Calculated properties

Compound, Case, Functional, Remark, log10 of the uptake rate ratio of Pt(111) to SiO₂ at 150 °C, log10 of the uptake rate ratio of Pt(111) to SiO₂ at 250 °C, log10 of the uptake rate ratio of Pt(111) to SiO₂ at 350 °C
clean platinum (111) versus OH-terminated amorphous SiO₂ (4.1 OH/nm²), "initial uptake of bis(cyclopentadienyl)ruthenium with no inhibitor, precursor at 10 Pa", transition-state theory on r2SCAN+rVV10 (no better than guessing on published processes), "this method missed its lab check on sticking probabilities; first steps on ideal surfaces, not a film's selectivity; one patch of a glass that a learned potential made; the slab has a lower form; this approach missed its lab check on selectivity; uptake on Pt(111) may be too high", 18.2, 14.6, 12.2